Calculations on a gain peak (mostly the antisymmetric C-H stretch of CH2 bonded to two C; the higher in wavenumber of 2 such) in the infrared difference spectrum (after less before, reacting groups only, field normal to the surface, 20 cm-1 line width) of the step O-H* + Ir(MeCp)(chd) → O-Ir(chd)* + MeCpH (chd = 1,3-cyclohexadiene) on SiO2(101) (α-cristobalite, 4.9 single silanols/nm²) (cell area 1.6 nm²) with r2SCAN+rVV10 (remark: such values missed their lab check in r2SCAN+rVV10; the product may have lower forms) yield a wave number (harmonic) of 3083 cm-1.